DFT results

ZnCuMg in No. 74
functional: r2SCAN
shear modulus: 61 GPa
elastic modulus (E): 150 GPa

YSc8GaS10 in P-1
functional: r2SCAN
total magnetic moment per atom: 0.00 Bohr magnetons per atom